Calculations on an O atom (bonded to 2 In, 1 Ga and 1 Zn; 3.02 Å from the defect) at an O vacancy holding one H (charge -1; as H on metal; the missing O was bonded to 1 Ga and 3 Zn; nearest metals Zn at 1.8 Å, Zn at 1.9 Å, Zn at 2.0 Å, Ga at 3.0 Å and In at 3.3 Å) in amorphous InGaZnO4 with HSE06 on r²SCAN geometries (remark: such values missed their lab check; a learned potential made the glass; it may ionize in a larger cell; metals trap two of the electrons, and in HSE06 such forms are almost never as stable as charge +1) yield a ¹⁷O C_Q of -1.73 MHz. Calculations on a C atom (in C2H7HfO2; bonded to 3 H and O; one of 2 alike) of the adsorbed product of the step O-Hf(OMe)3* → O-HfH(OMe)2* + H2C=O (earlier: Hf(OMe)4 monomer binds at O-H and loses OMe as MeOH) on OH-terminated α-cristobalite SiO2(101) bearing 4.9 single Si–OH groups per square nanometer (at a coverage of 0.61/nm²) with r²SCAN on r²SCAN+rVV10 geometries (remark: the product may have lower forms) yield a ground-state QTAIM charge of C of 0.57 e, a q_Bader(C) with the core hole (hole charge included) of -0.57 e, an increase in the adsorbate's Bader electron population with the core hole (an overestimate of the charge transfer) of 0.11 and an initial-state ΔBE(C 1s) range across like atoms (max − min) of 0.22 eV. Calculations on adsorbed SiCl2F on the Si-terminated (011) surface of MnP-type RhSi (axis convention b < a < c) with rev-vdW-DF2 (remark: this method missed its lab check; some starts fell apart, so it may be short-lived) yield a formation energy relative to HF(g), SiH4(g), HCl(g) and H2(g) of -4.01 eV. With r²SCAN with HSE06 band edges, we obtain for the Ca(Si) defect in sinoite (disilicon dinitride oxide) (chemical potentials referenced to the elemental phases) (remark: not converged with the cell's size; not checked against measurements) a formation energy (EF = Eg/2) of 3.67 eV and a favoured charge state with the Fermi energy at the middle of the band gap of -2 e. With r²SCAN+rVV10, we obtain for tricarbonyl(2,3-dimethylbutadiene)ruthenium adsorbed on bare Co(0001) (not dissociated, surface concentration 0.68E14 cm-2) an adsorption-induced deformation energy of the surface of 0.30 eV, a ΔE_def of the adsorbate of 2.69 eV, an interaction energy between the distorted adsorbate and distorted surface of -5.81 eV and a nonlocal dispersion component of E_ads of -1.05 eV. Calculations on N(CH3)3/Ru(0001) with detailed balance with unit sticking on r²SCAN+rVV10//rev-vdW-DF2 (remark: the same calculation in rev-vdW-DF2 missed its lab check on binding energies) yield a desorption rate constant at 200 °C, log10(k/s⁻¹) of 1.1, a desorption rate constant at 300 °C, log10(k/s⁻¹) of 3.9 and a desorption rate constant at 400 °C, log10(k/s⁻¹) of 5.7. With LAK on r²SCAN geometries, we obtain for an O atom (bonded to 3 Ga; 3.06 Å from the defect) (the lower in coupling of 2 such) at an O vacancy (charge 0; the missing O was bonded to 3 Ga; nearest metals Ga at 1.6 Å, Ga at 1.6 Å, Ga at 1.9 Å, Ga at 3.4 Å and Ga at 3.5 Å) in amorphous Ga2O3 (remark: such values missed their lab check; a learned potential made the glass) a ¹⁷O C_Q of 4.10 MHz. With RPBE//rev-vdW-DF2, we obtain for Al(CH3CH(CH2)CH3)Cp adsorbed on Al-terminated Al3Ti(110) (remark: the same calculation in rev-vdW-DF2 missed its lab check; some starts fell apart, so it may be short-lived) an E_f [reference phases: Al(s), CH4(g), H2(g)] of 9.52 eV. With PBE0-D3(BJ)/SMD//B3LYP-D4, we obtain for the Si–N bond-breaking reaction between HF2⁻ and a cluster mimicking silicon nitride (Si(NH2)2F-NHSiH3) under aqueous conditions (1 further explicit water, etchant at 1 mol/L, associative path) (remark: this method missed its lab check; with so few waters the separated reactants lie too high, so the etchant seems too reactive) a free energy of the adduct INT4 relative to the isolated reactants at 25 °C of 33.2 kJ mol⁻¹, a Gibbs free energy of TS5 (H transfer) relative to the separated reactants at 25 °C of 37.5 kJ mol⁻¹, a relative Gibbs energy of intermediate 5 (adduct, 25 °C, separated reactants = 0) of 37.3 kJ mol⁻¹ and a free energy of the product complex with respect to the isolated reactants at 25 °C of -29.7 kJ mol⁻¹. Calculations on the gas-phase dissociation ZrCl(OEt)⁺ → Zr(OEt)⁺ + Cl with ωB97M-V//ωB97X-D3(BJ) (remark: not checked against measurements) yield an E_diss at 0 K of 4.71 eV. With r²SCAN on HSE06 geometries, we obtain for interstitial Ge in diamond cubic Si [Fd-3m] (charge +1, spin 1/2, about C3v symmetry, nucleus: Si with 4 Si at 2.35 to 2.41 Å, 2.97 Å from the atom with the most spin, mean of 3 alike) (remark: this charge is never the stable one; probably depends on the cell's size) a N↑ − N↓ in the atom's Voronoi cell of 0.015 electrons. With TASK, we obtain for LuGe2 [Cmcm] (remark: not checked against measurements) a total Fermi surface area, summed over both spins of 23.9 Å⁻², an average Fermi velocity of 9.60 ×10⁵ m/s and a density of states at the Fermi level of 0.357 states/(eV atom).